SrYCuSeTe2 [Cmcm] by DFT (r2SCAN) → median energy of the optical transitions 4.557 eV
Ba2Y2AgAuTe6 [Amm2] by DFT (r2SCAN) → median energy of the optical transitions 4.174 eV, energy of mixing from BaYAgTe3 and BaYAuTe3 in the Cmcm structure -0.222 meV/atom
cotunnite HfO2 [Pnma, orthorhombic] by DFT (r2SCAN) → median energy of the optical transitions 9.483 eV
MgP4 [P21/c, monoclinic] by DFT (r2SCAN) → median energy of the optical transitions 4.849 eV
ZrMoWO8 [Cm, monoclinic] by rSCAN → median energy of the optical transitions 6.892 eV
B2CS [I-42d, tetragonal] by PBEsol+D3(BJ) → median energy of the optical transitions 7.170 eV
ZnTa2O6 [C2] by hybrid DFT (HSE06) → median energy of the optical transitions 9.704 eV
Ca2Pb4Te2Se3S [Pmmm, orthorhombic] by r2SCAN-L → median energy of the optical transitions 3.280 eV
YLuS3 [Cmcm, orthorhombic] by DFT (PBEsol) → median energy of the optical transitions 5.019 eV
Na5CuAs2 [C2/m, monoclinic] by hybrid DFT (HSE06) → median energy of the optical transitions 3.957 eV
LaCuS2 [R-3m, rhombohedral] by PBEsol0 → median energy of the optical transitions 7.333 eV
Cu4In4SeS7 [Imm2, orthorhombic] by hybrid DFT (HSE06) → median energy of the optical transitions 5.797 eV